First-principles data

CsInWO4BrCl (C2/m)
functional: HSE06 hybrid DFT
atomic volume: 24 Å³ per atom

orthorhombic thallium metaphosphate(001) surface (P212121), another cut
functional: r2SCAN meta-GGA
γ_surf: 0.1 J/m²

La3Al2I4 (P21/m), (001) surface
functional: r2SCAN meta-GGA
γ_surf: 0.0 J/m²

monoclinic Tl4CdNb2O8 (C2/m)
functional: an independent-particle absorption spectrum (r²SCAN, shifted to HSE06's gap)
calculated absorption onset relative to the band gap: 0.41 eV
birefringence at a wavelength of 589 nm: 0.032
index of refraction n for 589 nm light: 2.19

Ti2GaC MAX phase(10-11) surface (P63/mmc)
functional: r2SCAN meta-GGA
γ_surf: 2.2 J/m²

cubic Mo4SiO8 (F-43m)
functional: r2SCAN meta-GGA
E_form: -2.0 eV atom⁻¹

YCuSi (P63/mmc), spin-orbit: if heavy
functional: r2SCAN meta-GGA
r2SCAN electron-phonon resistivity at 300 K in the lowest-resistivity direction, including any SOC correction: 37.00 μΩ-cm
r2SCAN electrical resistivity anisotropy ratio (max/min, including any SOC correction): 2.47
electrical resistivity due to phonon scattering at 77 K in the Ziman approximation, using r2SCAN with any correction for spin-orbit interaction: 6.23 μΩ-cm
relative increase in electron-phonon resistivity with temperature at 300 K in r²SCAN (spin-orbit correction included, if any): 0.375 % per K
Drude relaxation time at 300 K (r2SCAN, with any spin-orbit correction): 13.1 fs
bare plasma frequency from the r2SCAN functional, after any correction for spin-orbit effects: 2.84 eV

tetragonal ordered Ge0.5Si0.5Se2 (I-4)
functional: r2SCAN meta-GGA
atomic volume: 27 Å³ per atom

monoclinic NiPt3Si4 (P21/m)
functional: r2SCAN meta-GGA
magnetic moment per atom: 0.0 μ_B/atom

cubic germanium(IV) nitride (I-43d)
functional: HSE06 hybrid DFT
minimum vertical separation between the two lowest conduction bands near the CBM (HSE06, up to 5 eV): 1.09 eV
HSE06 limited electron DOS mass: 0.24 mₑ

Pt2Ga (Fm-3m)
functional: r2SCAN meta-GGA
E_form: -0.6 eV atom⁻¹

tetragonal SrAu2Ge2 (I4/mmm)
functional: r2SCAN meta-GGA
compression modulus: 78 GPa

tetragonal Nb3MoC3H (P4/mmm)
functional: r2SCAN meta-GGA
atomic volume: 11 Å³ per atom

BSBr (P212121)
functional: r²SCAN+rVV10
theoretical density: 2.90 g/cc
energy relative to the most stable decomposition products: 69 meV per atom
cohesive energy per atom: 4.10 eV atom⁻¹

orthorhombic LiPd3H4(021) surface (Pbam)
functional: GGA-PBEsol
γ_surf: 0.9 J/m²

Sr2Zr7O16 (P-1)
functional: r2SCAN meta-GGA
E_form: -3.6 eV atom⁻¹

rhombohedral Sc2RuZn3 (R-3m)
functional: r2SCAN meta-GGA
calculated bandgap: 0.0 eV

rock-salt germanium monoselenide(100) surface (Fm-3m)
functional: r2SCAN meta-GGA
γ_surf: 0.2 J/m²

O1-NiO2 (P-3m1), temperature: 600, bands: hse06, carriers: electrons, doping: 19
functional: strained cells' stresses (r²SCAN+U)
input longitudinal modulus for the AMSET calculation: 121 GPa

trigonal LiAl3SiSb2 (P3m1), carriers: holes
functional: PBEsol, with HSE06's band energies
hole mobility μh along the most favorable axis, calculated with full matrix elements: 760 cm² V⁻¹ s⁻¹
μh ⊥ c (tetragonal, trigonal or hexagonal): 760 cm² V⁻¹ s⁻¹
μh along c (tetragonal, trigonal or hexagonal): 350 cm² V⁻¹ s⁻¹
weighted hole mobility μw,h: 140 cm² V⁻¹ s⁻¹
hole momentum relaxation time: 130 fs
thermopower magnitude at a hole density of 10¹⁸ cm⁻³ from the same model: 340 μV K⁻¹

orthorhombic silver indium telluride (Pna21)
functional: r²SCAN+rVV10
magnetic moment per atom: 0.0 μ_B/atom

monoclinic YBeSiN3 (Cc)
functional: r2SCAN meta-GGA
compression modulus: 148 GPa

orthorhombic Ti2Ta2O9 (Pmmn)
functional: r2SCAN meta-GGA
magnetic moment per atom: 0.0 μ_B/atom

orthorhombic CsCuTe2SeS (P212121)
functional: r2SCAN meta-GGA
atomic volume: 33 Å³ per atom